Al2CoFe in I41/amd, No. 141 by BEEF-vdW (remark: doubtful: it includes the strain energy of another functional's geometry) → relative energy taking the P4/mmm atomic ordering with 33% unlike-species pairs as zero -2.419 meV atom⁻¹
NbSr2AlO6 in I4/mmm, No. 139, ordered P4/mmm structure with 100% unlike-atom pairs by SevenNet-l3i5 (machine-learned potential) → relative energy taking the P4/mmm atomic ordering with 33% unlike-species pairs as zero -58.12 meV atom⁻¹